Relaxed structures from a DFT study of these cases:
- WOCl4 adsorbed on a full inhibitor layer of aniline (bound by aniline + OH* → C6H6N* + H2O; 4.5 per nm²) on amorphous Al2O3 with 7.2 OH per nm²
- the reaction [C6H6N]* + WOCl4 → Cl* + [C6H6N]WOCl3 at a full inhibitor layer of aniline (bound by aniline + OH* → C6H6N* + H2O; 4.5 per nm²) on amorphous Al2O3 with 7.2 OH per nm²
- the reaction O-H* + WOCl4 → O-WOCl3* + HCl at a full inhibitor layer of aniline (bound by aniline + OH* → C6H6N* + H2O; 4.5 per nm²) on amorphous Al2O3 with 7.2 OH per nm²
- the reaction WOCl4 → WOCl3* + Cl* at a full inhibitor layer of aniline (bound by aniline + OH* → C6H6N* + H2O; 4.5 per nm²) on amorphous Al2O3 with 7.2 OH per nm²
- WOCl4 adsorbed on a full inhibitor layer of aniline (bound by aniline + OH* → C6H6N* + H2O; 4.5 per nm²), less one molecule per cell, on amorphous Al2O3 with 7.2 OH per nm²
- the reaction [C6H6N]* + WOCl4 → Cl* + [C6H6N]WOCl3 at a full inhibitor layer of aniline (bound by aniline + OH* → C6H6N* + H2O; 4.5 per nm²), less one molecule per cell, on amorphous Al2O3 with 7.2 OH per nm²
- the reaction O-H* + WOCl4 → O-WOCl3* + HCl at a full inhibitor layer of aniline (bound by aniline + OH* → C6H6N* + H2O; 4.5 per nm²), less one molecule per cell, on amorphous Al2O3 with 7.2 OH per nm²
- the reaction WOCl4 → WOCl3* + Cl* at a full inhibitor layer of aniline (bound by aniline + OH* → C6H6N* + H2O; 4.5 per nm²), less one molecule per cell, on amorphous Al2O3 with 7.2 OH per nm²

They can include metastable forms and reference structures, such as a clean host or a free molecule. Learned potentials proposed many of the starting structures, and made any amorphous part.

A slab (Al36C24Cl3H33N4O58W), relaxed in r2SCAN+rVV10 with the first 52 atoms held:
159
Lattice="10.3634 0 0 -0.0736 10.699 0 0 0 32.5" pbc="T T F"
H 0.559 4.656 6
H 9.607 0.713 6.199
H 5.632 10.403 6.731
O 0.467 5.129 6.829
O 9.748 10.666 6.761
H 9.216 6.821 7.071
O 5.081 10.394 7.52
H 5.85 3.325 7.611
H 1.074 0.032 7.696
O 8.667 6.339 7.703
O 9.895 2.857 7.856
O 7.309 9.059 7.923
O 7.394 1.112 8.008
O 5.21 2.731 8.013
O 2.407 3.369 8.13
Al 9.449 4.684 8.081
Al 1.776 5.05 8.104
O 2.843 6.349 8.106
Al 8.641 10.293 8.097
O 1.708 0.529 8.281
Al 1.059 2.227 8.485
Al 5.694 1.061 8.626
O 7.882 4.029 8.639
O 9.609 8.793 8.656
Al 8.473 2.212 8.85
Al 5.698 9.097 8.78
Al 8.071 7.672 8.858
O 3.776 9.044 9.201
Al 3.864 3.176 9.336
O 0.419 4.942 9.326
O 9.387 0.712 9.424
Al 3.141 7.388 9.432
O 4.031 1.361 9.509
O 6.329 7.542 9.528
Al 2.936 10.63 9.5
O 5.972 10.427 9.972
Al 6.879 4.149 10.114
O 0.801 2.328 10.245
O 5.134 4.168 10.174
Al 10.305 8.272 10.16
O 1.593 7.613 10.329
O 9.011 7.104 10.36
O 7.605 2.534 10.503
O 2.728 4.054 10.619
Al 0.226 0.58 10.739
O 4.096 6.629 10.674
Al 0.954 4.024 10.781
O 1.936 10.629 10.955
O 7.274 5.504 11.122
Al 5.875 6.843 11.183
O 9.971 9.604 11.252
Al 4.009 4.947 11.604
Al 5.895 10.117 11.644
Al 8.909 5.945 11.721
O 9.963 4.454 11.873
Al 8.05 1.787 12.074
Al 1.976 7.251 12.066
O 9.749 1.268 12.237
O 6.389 8.442 12.212
O 0.17 7.315 12.501
O 4.39 10.551 12.487
O 6.887 0.571 12.577
O 2.509 5.677 12.607
O 5.27 5.936 12.6
O 4.53 3.531 12.721
Al 2.547 10.363 12.679
Al 10.097 9.041 12.884
O 2.762 8.549 12.958
O 7.762 3.062 13.304
O 2.28 1.393 13.388
O 8.546 5.809 13.551
O 0.875 10.134 13.582
Al 6.037 3.321 13.698
Al 9.553 4.161 13.706
Al 0.346 1.11 13.785
Al 3.488 2.574 13.764
Al 7.118 8.437 13.882
Al 5.329 0.171 14.04
O 8.871 8.493 13.993
O 0.453 5.22 14.305
Al 5.205 6.101 14.298
Al 10.048 6.83 14.337
O 5.082 1.889 14.44
O 0.031 2.731 14.441
Al 2.142 5.652 14.398
O 2.644 3.832 14.729
O 1.311 7.386 14.822
O 6.617 9.918 14.773
H 1.735 3.498 14.909
O 6.077 4.643 14.853
O 3.66 6.579 14.889
O 6.549 7.103 14.863
Al 2.855 8.246 14.876
O 3.914 9.91 14.89
O 9.37 0.675 15.074
Al 7.591 5.614 15.278
H 6.628 1.8 15.634
O 8.72 4.167 15.601
Al 9.099 2.373 15.729
Al 7.94 10.537 15.806
H 3.883 9.903 15.875
O 9.103 6.641 15.952
H 1.49 2.041 16.338
N 7.302 1.567 16.362
H 8.878 7.5 16.396
H 5.122 3.13 16.575
N 2.825 8.653 16.772
H 4.835 6.898 17.009
H 2.034 9.25 17
N 8.555 9.359 17.077
Cl 1.093 4.927 17.153
O 7.46 5.379 17.235
H 9.561 9.456 17.194
H 3.388 0.817 17.313
C 1.459 1.738 17.377
C 5.474 2.748 17.523
H 5.983 8.916 17.519
C 6.61 1.934 17.575
N 9.586 2.72 17.559
W 9.143 4.963 17.613
C 2.524 1.044 17.925
C 4.193 6.964 17.876
C 3.101 7.856 17.862
H 8.782 2.429 18.12
C 0.351 2.072 18.158
C 7.935 9.282 18.337
C 6.559 9.073 18.426
H 3.901 3.691 18.611
C 4.793 3.082 18.683
C 7.054 1.501 18.821
Cl 9.707 6.837 18.78
H 7.915 0.852 18.901
H 5.403 5.624 18.998
C 4.516 6.246 19.012
C 2.345 7.955 19.049
H 1.512 8.65 19.075
C 2.508 0.667 19.263
C 0.33 1.682 19.498
C 8.663 9.457 19.523
H 9.73 9.642 19.464
H 3.349 0.132 19.685
Cl 8.62 4.259 19.74
H 4.859 8.888 19.709
C 5.928 9.055 19.663
C 5.244 2.647 19.923
C 1.405 0.988 20.042
C 6.382 1.86 19.984
H 9.831 1.908 20.111
C 3.744 6.341 20.168
C 2.654 7.204 20.173
H 4.706 2.915 20.824
C 6.656 9.219 20.834
C 8.031 9.417 20.756
H 6.76 1.505 20.934
H 1.37 0.69 21.083
H 4.005 5.772 21.052
H 2.038 7.301 21.06
H 8.618 9.543 21.659
H 6.158 9.189 21.795

A slab (Al36C24Cl4H34N4O58W), relaxed in r2SCAN+rVV10 with the first 52 atoms held:
161
Lattice="10.3634 0 0 -0.0736 10.699 0 0 0 32.5" pbc="T T F"
H 0.559 4.656 6
H 9.607 0.713 6.199
H 5.632 10.403 6.731
O 0.467 5.129 6.829
O 9.748 10.666 6.761
H 9.216 6.821 7.071
O 5.081 10.394 7.52
H 5.85 3.325 7.611
H 1.074 0.032 7.696
O 8.667 6.339 7.703
O 9.895 2.857 7.856
O 7.309 9.059 7.923
O 7.394 1.112 8.008
O 5.21 2.731 8.013
O 2.407 3.369 8.13
Al 9.449 4.684 8.081
Al 1.776 5.05 8.104
O 2.843 6.349 8.106
Al 8.641 10.293 8.097
O 1.708 0.529 8.281
Al 1.059 2.227 8.485
Al 5.694 1.061 8.626
O 7.882 4.029 8.639
O 9.609 8.793 8.656
Al 8.473 2.212 8.85
Al 5.698 9.097 8.78
Al 8.071 7.672 8.858
O 3.776 9.044 9.201
Al 3.864 3.176 9.336
O 0.419 4.942 9.326
O 9.387 0.712 9.424
Al 3.141 7.388 9.432
O 4.031 1.361 9.509
O 6.329 7.542 9.528
Al 2.936 10.63 9.5
O 5.972 10.427 9.972
Al 6.879 4.149 10.114
O 0.801 2.328 10.245
O 5.134 4.168 10.174
Al 10.305 8.272 10.16
O 1.593 7.613 10.329
O 9.011 7.104 10.36
O 7.605 2.534 10.503
O 2.728 4.054 10.619
Al 0.226 0.58 10.739
O 4.096 6.629 10.674
Al 0.954 4.024 10.781
O 1.936 10.629 10.955
O 7.274 5.504 11.122
Al 5.875 6.843 11.183
O 9.971 9.604 11.252
Al 4.009 4.947 11.604
Al 5.854 10.15 11.636
Al 8.887 5.951 11.729
O 9.982 4.482 11.864
Al 8.038 1.809 12.094
Al 2.005 7.2 12.083
O 9.748 1.318 12.227
O 6.328 8.48 12.176
O 4.37 10.59 12.511
O 6.873 0.579 12.573
O 5.249 5.944 12.595
O 0.227 7.327 12.567
O 4.579 3.531 12.706
O 2.501 5.602 12.669
Al 2.53 10.387 12.687
Al 10.121 9.074 12.888
O 2.718 8.523 13.019
O 7.779 3.123 13.288
O 2.275 1.45 13.357
O 0.887 10.201 13.532
Al 9.598 4.165 13.635
O 8.542 5.753 13.59
Al 3.579 2.513 13.729
Al 6.078 3.398 13.73
Al 0.31 1.165 13.793
O 8.803 8.501 13.845
Al 7.071 8.559 13.828
Al 5.386 0.216 14.051
O 0.454 5.299 14.331
Al 5.129 6.151 14.284
Al 9.938 6.864 14.315
O 5.161 1.92 14.457
O 10.276 2.788 14.534
Al 2.186 5.386 14.513
O 2.957 3.763 14.834
O 6.402 7.263 14.772
O 6.665 10.007 14.809
O 6.142 4.756 14.852
O 3.539 6.597 14.865
Al 2.863 8.3 14.911
O 3.959 9.901 14.884
O 9.438 0.606 15.027
O 1.033 7.795 15.018
Al 7.455 5.949 15.433
H 2.694 3.511 15.738
H 6.987 1.962 15.77
O 9.005 6.781 15.847
H 3.94 9.971 15.863
Al 8.025 10.555 15.853
H 1.978 1.362 15.982
H 0.996 7.769 15.993
Al 9.465 2.187 16.099
H 8.846 7.623 16.378
N 7.574 1.606 16.525
H 4.315 0.954 16.704
H 5.535 3.31 16.675
O 9.275 3.924 16.781
N 2.749 8.648 16.782
Cl 1.745 5.251 16.912
C 2.21 1.204 17.034
N 8.646 9.275 17.032
H 2.195 9.482 16.966
H 9.645 9.464 17.114
H 4.583 6.738 17.309
C 3.512 0.919 17.43
Cl 6.963 5.854 17.529
N 10.249 1.486 17.613
C 5.835 2.927 17.642
C 6.891 2.024 17.733
H 6.091 8.874 17.672
C 1.177 1.251 17.984
C 3.048 8.065 18.01
C 4.02 7.073 18.168
W 9.9 4.728 18.292
C 8.101 9.254 18.338
H 9.663 1.574 18.435
C 6.734 9.061 18.527
H 4.306 4.01 18.657
C 3.82 0.659 18.752
C 5.154 3.347 18.772
Cl 10.188 6.898 18.776
H 4.835 0.431 19.035
C 7.254 1.557 18.993
H 8.035 0.823 19.109
O 0.707 3.811 19.074
H 1.631 9.261 19.072
C 2.377 8.484 19.168
C 1.522 1.066 19.339
H 9.969 9.655 19.321
C 4.29 6.532 19.416
H 5.093 5.814 19.51
C 8.911 9.465 19.461
C 2.818 0.773 19.709
C 6.195 9.081 19.806
H 5.13 8.937 19.931
C 5.537 2.903 20.028
Cl 8.412 4.463 19.963
H 0.744 1.166 20.089
C 6.586 2 20.128
C 2.628 7.926 20.41
C 3.587 6.931 20.547
C 8.371 9.459 20.739
H 3.055 0.613 20.755
H 5.003 3.234 20.911
C 7.006 9.269 20.918
H 6.896 1.618 21.094
H 2.064 8.272 21.27
H 3.806 6.496 21.515
H 9.022 9.613 21.592
H 6.576 9.268 21.912

A slab (Al36C24Cl4H34N4O58W), relaxed in r2SCAN+rVV10 with the first 52 atoms held:
161
Lattice="10.3634 0 0 -0.0736 10.699 0 0 0 32.5" pbc="T T F"
H 0.559 4.656 6
H 9.607 0.713 6.199
H 5.632 10.403 6.731
O 0.467 5.129 6.829
O 9.748 10.666 6.761
H 9.216 6.821 7.071
O 5.081 10.394 7.52
H 5.85 3.325 7.611
H 1.074 0.032 7.696
O 8.667 6.339 7.703
O 9.895 2.857 7.856
O 7.309 9.059 7.923
O 7.394 1.112 8.008
O 5.21 2.731 8.013
O 2.407 3.369 8.13
Al 9.449 4.684 8.081
Al 1.776 5.05 8.104
O 2.843 6.349 8.106
Al 8.641 10.293 8.097
O 1.708 0.529 8.281
Al 1.059 2.227 8.485
Al 5.694 1.061 8.626
O 7.882 4.029 8.639
O 9.609 8.793 8.656
Al 8.473 2.212 8.85
Al 5.698 9.097 8.78
Al 8.071 7.672 8.858
O 3.776 9.044 9.201
Al 3.864 3.176 9.336
O 0.419 4.942 9.326
O 9.387 0.712 9.424
Al 3.141 7.388 9.432
O 4.031 1.361 9.509
O 6.329 7.542 9.528
Al 2.936 10.63 9.5
O 5.972 10.427 9.972
Al 6.879 4.149 10.114
O 0.801 2.328 10.245
O 5.134 4.168 10.174
Al 10.305 8.272 10.16
O 1.593 7.613 10.329
O 9.011 7.104 10.36
O 7.605 2.534 10.503
O 2.728 4.054 10.619
Al 0.226 0.58 10.739
O 4.096 6.629 10.674
Al 0.954 4.024 10.781
O 1.936 10.629 10.955
O 7.274 5.504 11.122
Al 5.875 6.843 11.183
O 9.971 9.604 11.252
Al 4.009 4.947 11.604
Al 5.865 10.145 11.64
Al 8.89 5.939 11.706
O 9.981 4.466 11.846
Al 8.04 1.819 12.096
Al 1.998 7.216 12.083
O 9.741 1.294 12.25
O 6.335 8.472 12.197
O 4.375 10.593 12.508
O 6.871 0.591 12.574
O 5.251 5.951 12.609
O 0.243 7.355 12.572
O 4.581 3.543 12.703
O 2.503 5.618 12.658
Al 2.535 10.4 12.686
Al 10.124 9.076 12.891
O 2.717 8.54 13.023
O 7.771 3.138 13.289
O 2.28 1.454 13.383
O 8.56 5.795 13.498
O 0.889 10.204 13.544
Al 9.568 4.199 13.627
Al 3.589 2.521 13.73
Al 6.079 3.434 13.732
Al 0.328 1.172 13.82
Al 7.077 8.516 13.858
O 8.814 8.528 13.879
Al 5.409 0.228 14.044
O 0.437 5.313 14.316
Al 5.123 6.169 14.298
Al 9.872 6.857 14.312
O 5.172 1.935 14.442
O 10.248 2.792 14.49
Al 2.165 5.416 14.481
O 2.968 3.796 14.813
O 6.695 10.004 14.792
O 6.128 4.767 14.895
O 3.522 6.63 14.867
O 6.385 7.26 14.854
Al 2.829 8.333 14.892
O 3.98 9.944 14.889
O 1 7.774 15.033
O 9.553 0.62 15.197
H 6.94 1.902 15.648
H 2.74 3.608 15.739
Al 7.335 5.936 15.701
O 8.91 6.774 15.859
H 3.958 9.953 15.873
Al 8.043 10.543 15.853
H 0.938 7.724 16
Al 9.383 2.288 16.06
N 7.498 1.59 16.442
H 8.794 7.614 16.39
H 5.418 3.274 16.489
O 9.199 4.03 16.594
N 2.722 8.802 16.742
H 2.027 1.42 16.832
Cl 1.715 5.248 16.86
H 2.105 9.602 16.879
N 8.554 9.286 17.105
H 9.548 9.396 17.303
H 4.419 6.833 17.37
H 5.915 9.018 17.415
C 5.627 2.836 17.452
C 6.689 1.943 17.594
Cl 6.726 5.836 17.72
C 1.925 1.169 17.888
N 9.998 2.014 17.864
C 2.806 8.119 17.956
H 3.983 0.6 18.136
C 3.751 7.111 18.171
W 10.074 4.346 18.261
C 7.858 9.166 18.332
H 9.142 1.808 18.378
H 4.045 3.916 18.398
C 6.466 9.08 18.351
C 0.693 1.353 18.517
C 4.868 3.226 18.542
C 3.022 0.732 18.619
C 6.946 1.426 18.86
Cl 9.863 6.513 18.85
H 1.238 9.247 18.884
H 7.727 0.695 19.019
C 1.973 8.463 19.028
O 1.114 3.835 19.075
C 3.867 6.496 19.404
H 4.64 5.752 19.547
H 4.703 9.029 19.553
C 5.782 9.073 19.558
C 8.542 9.197 19.55
H 9.622 9.271 19.551
C 5.157 2.739 19.809
C 0.569 1.042 19.875
Cl 8.569 3.869 19.894
C 2.902 0.477 19.978
C 6.188 1.827 19.955
C 2.092 7.846 20.266
H 9.978 1.202 20.366
H 3.767 0.155 20.542
C 3.039 6.853 20.465
C 1.67 0.622 20.601
H 4.56 3.045 20.659
C 6.467 9.104 20.766
C 7.855 9.156 20.755
H 6.427 1.414 20.928
H 1.428 8.142 21.071
H 3.138 6.368 21.428
H 1.566 0.411 21.658
H 5.922 9.08 21.702
H 8.412 9.173 21.685

A slab (Al36C24H34N4O57), relaxed in r2SCAN+rVV10 with the first 52 atoms held:
155
Lattice="10.3634 0 0 -0.0736 10.699 0 0 0 30" pbc="T T F"
H 0.559 4.656 6
H 9.607 0.713 6.199
H 5.632 10.403 6.731
O 0.467 5.129 6.829
O 9.748 10.666 6.761
H 9.216 6.821 7.071
O 5.081 10.394 7.52
H 5.85 3.325 7.611
H 1.074 0.032 7.696
O 8.667 6.339 7.703
O 9.895 2.857 7.856
O 7.309 9.059 7.923
O 7.394 1.112 8.008
O 5.21 2.731 8.013
O 2.407 3.369 8.13
Al 9.449 4.684 8.081
Al 1.776 5.05 8.104
O 2.843 6.349 8.106
Al 8.641 10.293 8.097
O 1.708 0.529 8.281
Al 1.059 2.227 8.485
Al 5.694 1.061 8.626
O 7.882 4.029 8.639
O 9.609 8.793 8.656
Al 8.473 2.212 8.85
Al 5.698 9.097 8.78
Al 8.071 7.672 8.858
O 3.776 9.044 9.201
Al 3.864 3.176 9.336
O 0.419 4.942 9.326
O 9.387 0.712 9.424
Al 3.141 7.388 9.432
O 4.031 1.361 9.509
O 6.329 7.542 9.528
Al 2.936 10.63 9.5
O 5.972 10.427 9.972
Al 6.879 4.149 10.114
O 0.801 2.328 10.245
O 5.134 4.168 10.174
Al 10.305 8.272 10.16
O 1.593 7.613 10.329
O 9.011 7.104 10.36
O 7.605 2.534 10.503
O 2.728 4.054 10.619
Al 0.226 0.58 10.739
O 4.096 6.629 10.674
Al 0.954 4.024 10.781
O 1.936 10.629 10.955
O 7.274 5.504 11.122
Al 5.875 6.843 11.183
O 9.971 9.604 11.252
Al 4.009 4.947 11.604
Al 5.861 10.11 11.638
Al 8.898 5.919 11.709
O 10.065 4.532 11.957
Al 8 1.805 12.091
Al 1.999 7.286 12.081
O 9.722 1.308 12.217
O 6.356 8.456 12.214
O 4.371 10.557 12.505
O 6.857 0.543 12.585
O 2.487 5.662 12.56
O 5.247 5.955 12.612
O 0.285 7.423 12.652
Al 2.533 10.403 12.684
O 4.478 3.583 12.779
Al 10.1 9.126 12.898
O 2.731 8.555 13.074
O 7.599 3.111 13.167
O 2.306 1.424 13.335
O 8.625 5.9 13.511
O 0.872 10.235 13.544
Al 6 3.385 13.744
Al 0.336 1.206 13.754
Al 3.513 2.543 13.802
Al 9.707 4.318 13.844
Al 7.092 8.539 13.899
O 8.833 8.577 13.936
Al 5.402 0.236 14.016
Al 2.265 5.423 14.296
Al 5.165 6.182 14.312
O 0.227 2.862 14.419
Al 9.956 7.021 14.428
O 5.091 1.922 14.482
O 0.562 5.497 14.521
O 2.615 3.745 14.785
O 3.521 6.588 14.837
O 6.518 7.164 14.81
O 6.659 10.024 14.827
H 1.671 3.369 14.876
O 6.04 4.734 14.903
O 4.01 9.898 14.933
O 9.367 0.84 14.99
Al 2.86 8.344 14.959
Al 7.668 5.625 15.119
O 1.003 7.993 15.17
O 8.649 4.135 15.361
Al 8.07 0.008 15.838
Al 9.277 2.515 15.842
H 6.764 2.08 15.897
O 8.892 6.737 15.923
H 4.199 9.91 15.886
H 1.925 1.551 16.012
H 0.903 8.018 16.132
H 8.63 7.582 16.344
N 7.474 1.705 16.523
N 2.983 8.54 16.847
H 4.116 0.963 16.945
H 3.29 5.855 16.965
N 8.561 9.435 17.031
C 2.055 1.527 17.089
H 5.828 3.705 17.113
H 5.925 8.934 17.14
H 2.797 9.489 17.166
H 9.538 9.552 17.288
N 10.166 2.411 17.443
C 3.285 1.153 17.619
C 7.07 2.107 17.837
C 2.728 6.28 17.784
C 2.537 7.675 17.845
C 0.99 1.918 17.925
C 6.223 3.208 17.993
C 6.466 8.687 18.049
C 7.849 8.893 18.118
H 9.582 2.692 18.223
H 2.419 4.372 18.698
C 2.258 5.443 18.787
H 8.202 0.599 18.872
C 3.491 1.068 18.991
C 7.552 1.459 18.974
C 1.886 8.182 18.988
H 4.708 8.006 19.055
C 5.779 8.147 19.129
H 1.759 9.258 19.084
C 1.21 1.806 19.317
C 5.877 3.661 19.259
C 8.52 8.521 19.288
H 9.594 8.664 19.345
H 4.455 0.775 19.388
H 5.218 4.516 19.356
C 2.426 1.386 19.83
C 1.607 5.959 19.901
H 0.403 2.082 19.989
C 1.443 7.337 19.996
C 7.2 1.917 20.239
C 6.454 7.779 20.287
C 6.37 3.021 20.39
C 7.83 7.965 20.354
H 1.242 5.302 20.68
H 2.551 1.318 20.906
H 0.959 7.767 20.868
H 7.578 1.393 21.11
H 5.916 7.351 21.123
H 8.377 7.67 21.244
H 6.104 3.377 21.378

A slab (Al36C18ClH28N3O57), relaxed in r2SCAN+rVV10 with the first 52 atoms held:
143
Lattice="10.3634 0 0 -0.0736 10.699 0 0 0 32.5" pbc="T T F"
H 0.559 4.656 6
H 9.607 0.713 6.199
H 5.632 10.403 6.731
O 0.467 5.129 6.829
O 9.748 10.666 6.761
H 9.216 6.821 7.071
O 5.081 10.394 7.52
H 5.85 3.325 7.611
H 1.074 0.032 7.696
O 8.667 6.339 7.703
O 9.895 2.857 7.856
O 7.309 9.059 7.923
O 7.394 1.112 8.008
O 5.21 2.731 8.013
O 2.407 3.369 8.13
Al 9.449 4.684 8.081
Al 1.776 5.05 8.104
O 2.843 6.349 8.106
Al 8.641 10.293 8.097
O 1.708 0.529 8.281
Al 1.059 2.227 8.485
Al 5.694 1.061 8.626
O 7.882 4.029 8.639
O 9.609 8.793 8.656
Al 8.473 2.212 8.85
Al 5.698 9.097 8.78
Al 8.071 7.672 8.858
O 3.776 9.044 9.201
Al 3.864 3.176 9.336
O 0.419 4.942 9.326
O 9.387 0.712 9.424
Al 3.141 7.388 9.432
O 4.031 1.361 9.509
O 6.329 7.542 9.528
Al 2.936 10.63 9.5
O 5.972 10.427 9.972
Al 6.879 4.149 10.114
O 0.801 2.328 10.245
O 5.134 4.168 10.174
Al 10.305 8.272 10.16
O 1.593 7.613 10.329
O 9.011 7.104 10.36
O 7.605 2.534 10.503
O 2.728 4.054 10.619
Al 0.226 0.58 10.739
O 4.096 6.629 10.674
Al 0.954 4.024 10.781
O 1.936 10.629 10.955
O 7.274 5.504 11.122
Al 5.875 6.843 11.183
O 9.971 9.604 11.252
Al 4.009 4.947 11.604
Al 5.874 10.101 11.633
Al 8.898 5.932 11.702
O 10.056 4.54 11.945
Al 8.009 1.806 12.084
Al 1.995 7.275 12.091
O 9.735 1.32 12.222
O 6.373 8.447 12.206
O 4.383 10.534 12.495
O 6.872 0.539 12.576
O 2.498 5.663 12.579
O 5.237 5.962 12.628
O 0.268 7.404 12.64
O 4.502 3.545 12.73
Al 2.544 10.397 12.679
Al 10.103 9.107 12.895
O 2.71 8.558 13.085
O 7.616 3.115 13.162
O 2.334 1.396 13.364
O 8.616 5.899 13.51
O 0.858 10.231 13.545
Al 0.385 1.208 13.733
Al 5.998 3.374 13.715
Al 3.508 2.58 13.833
Al 9.7 4.348 13.806
Al 7.088 8.509 13.89
O 8.832 8.576 13.949
Al 5.417 0.236 13.996
O 0.35 2.92 14.304
Al 2.287 5.367 14.325
Al 5.129 6.164 14.337
Al 9.952 7.015 14.445
O 5.114 1.913 14.471
O 0.563 5.5 14.515
H 1.275 3.251 14.638
O 2.679 3.755 14.793
O 6.507 7.142 14.807
O 6.691 10.014 14.803
O 6.041 4.711 14.897
O 3.495 6.61 14.895
O 4.08 9.855 14.926
O 9.388 0.975 14.98
Al 2.828 8.359 14.979
Al 7.64 5.601 15.092
O 0.962 8.02 15.155
O 8.664 4.103 15.326
Al 8.122 0.003 15.749
H 6.754 2.054 15.915
Al 9.147 2.531 15.949
O 8.883 6.656 15.924
H 4.329 9.863 15.861
H 0.789 8.263 16.075
N 7.465 1.662 16.534
H 8.624 7.397 16.491
N 2.848 8.73 16.842
H 1.899 6.19 16.932
H 4.888 2.095 17.033
H 6.108 8.951 17.027
N 8.706 9.58 17.015
H 3.02 9.688 17.129
H 9.659 9.771 17.308
Cl 0.205 2.54 17.539
C 6.816 1.542 17.814
C 5.438 1.752 17.905
C 1.905 6.716 17.879
C 6.669 8.536 17.857
C 2.375 8.04 17.951
C 8.041 8.808 17.973
H 4.96 7.538 18.668
C 6.023 7.725 18.78
H 8.597 1.002 18.884
C 7.527 1.149 18.944
H 1.087 5.035 18.905
C 1.45 6.051 19.01
C 8.74 8.237 19.045
C 4.775 1.536 19.106
H 9.808 8.416 19.143
H 3.707 1.714 19.162
C 2.355 8.658 19.218
H 2.727 9.675 19.307
C 6.726 7.165 19.841
C 8.087 7.428 19.962
C 6.853 0.923 20.137
C 5.478 1.106 20.225
C 1.45 6.673 20.252
C 1.909 7.984 20.343
H 6.22 6.531 20.558
H 8.657 6.992 20.774
H 7.413 0.593 21.004
H 1.099 6.148 21.132
H 4.961 0.92 21.158
H 1.92 8.492 21.301

A molecule (C6Cl3H6NOW), relaxed in r2SCAN+rVV10:
18
C6Cl3H6NOW
N 0.677 1.127 -0.474
C -0.024 -0.066 -0.378
C -0.305 -0.782 -1.553
C -0.99 -1.982 -1.493
C -1.405 -2.49 -0.266
C -1.135 -1.781 0.899
C -0.457 -0.575 0.856
H 0.817 1.395 -1.442
H 0.025 -0.386 -2.507
H -1.199 -2.524 -2.407
H -1.942 -3.429 -0.22
H -1.465 -2.167 1.856
H -0.265 -0.027 1.767
W 1.395 2.368 0.873
O 1.809 1.275 2.076
Cl 2.136 4.393 1.714
Cl 3.076 2.666 -0.71
Cl -0.747 2.985 1.41
